Computed values

- Mg2Cd3ZnSe6 (P2/m): SevenNet-0 (machine-learned potential) lowest optical-branch frequency at the BZ center (negative for an imaginary mode) -74.40 1/cm
- tetragonal Bi2 Cl1 La1 O4 (P4/mmm), (001) biaxial strain, ε_∥ = +1%, ε_⊥ = 0: HISS effective mass of electrons 0.31 m0
- triclinic Ba1 Cu2 O8 Sr1 (P1): HSE calculated bandgap 2.14 eV
- trigonal Hf1 S8 Sn2 Ti1 (P3m1): HSE06+D3(BJ) (remark: doubtful: it includes the strain energy of another functional's geometry) E_f -1.13 eV per atom
- orthorhombic Hf3 N6 W1 (Cmc2₁): r2SCAN0 calculated direct gap E_g,dir 3.973 eV
- triclinic C₄H₅BrClN₃ (P1̄): r2SCAN+rVV10 effective mass of electrons 3.69 m0
- rhombohedral Ir3 Sc4 (R3̄m), -0.5% [112̄0] uniaxial strain: GGA-PBEsol V/N 18.1 Å³ per atom
- Au2SnSb (P4/mmm): r²SCAN V/N 23.1 Å³ per atom